Computed values

rev-vdW-DF2 gives WO2Cl2* → WOCl2* + O* on Cl-precovered, Si-terminated tetragonal WSi2(112) (8.0 Cl/nm²) (1.24 nm² cell) (remark: this method missed its lab check on clean surfaces' barriers; the surface itself rearranges; the layer rearranges into a higher form than its reference, and a lower one may exist; an adsorbed state may be short-lived; the layer has a lower arrangement that the search missed; may include a further rebuilding of the surface) an activation barrier from the adsorbed reactant of 0.86 eV. rev-vdW-DF2 gives the reaction Si2H6* → 2 SiH3* on Co/Si-terminated CoSi(100) precovered with 2.6 acac per nm² (1.56 nm² cell, acac: acetylacetonate) (remark: this method missed its lab check on clean surfaces' barriers; the surface itself rearranges; the layer rearranges into a higher form than its reference, and a lower one may exist; it may split as it lands; the barrier may be too high, as the path starts above the reactants' lowest state) an activation barrier from the adsorbed reactant of 1.26 eV. RPBE//rev-vdW-DF2 gives the reaction HCOOH* → HCO* + OH* on Ru(0001) precovered with 4.9 C2H5 per nm² (1.02 nm² cell) (remark: the layer has a lower arrangement that the search missed; the search may have missed a lower arrangement of the layer; the reactant is unbound in this method, so this means little) an activation barrier from the adsorbed reactant of 0.71 eV. RPBE//rev-vdW-DF2 predicts that the reaction SiF3* → SiF2* + F* on Si-terminated HfSi(210) (axes b < c < a) has an activation barrier from the adsorbed reactant of 0.25 eV. RPBE//rev-vdW-DF2 predicts that the reaction Ni(acac)2* → Ni(CH3C(O)CC(CH3)O)(acac)* + H* on Al/Ni-terminated NiAl(110) precovered with 1.2 acac per nm² (1.64 nm² cell, acac: acetylacetonate) (remark: the barrier may be far too high, as the path may not begin at the reactant's lowest pose; the reactant is unbound in this method, so this means little) has an activation barrier from the adsorbed reactant of 1.42 eV. RPBE//rev-vdW-DF2 predicts that the reaction Ir(EtCp)(chd)* → Ir(EtCp)* + chd* on Ir(211) precovered with 7.7 NH per nm² (1.82 nm² cell, chd: 1,3-cyclohexadiene) (remark: an adsorbate's ring lies on the surface, and has nearly left its metal; the barrier may be too high, as the path starts above the reactants' lowest state; the reactant is unbound in this method, so this means little) has an activation barrier from the adsorbed reactant of 1.03 eV. RPBE//rev-vdW-DF2 gives hydrogen loss from adsorbed CH3OH (CH3OH* → CH2OH* + H*) on the Si/Ti-terminated C54-TiSi2(131) slab with bulk axes a < b < c (remark: the barrier may be too low, as DFT didn't follow the whole path) an activation barrier from the adsorbed reactant of 1.23 eV and an energy of the transition state relative to the gas-phase reactant of 0.45 eV. r2SCAN+rVV10//rev-vdW-DF2 predicts that the reaction Rh(C2H4)2(acac)* → Rh(C2H4)(acac)* + C2H4* on Rh(211) precovered with 7.3 CO per nm² (1.78 nm² cell, acac: acetylacetonate) (remark: the same calculation in rev-vdW-DF2 missed its lab check on clean surfaces' barriers; the barrier may be far too high, as the path may not begin at the reactant's lowest pose; a lower path may have been missed; DFT didn't follow the whole path; the slab's lower magnetic state isn't used) has an activation barrier from the adsorbed reactant of 1.06 eV and an energy of the transition state relative to the gas-phase reactant of -1.05 eV.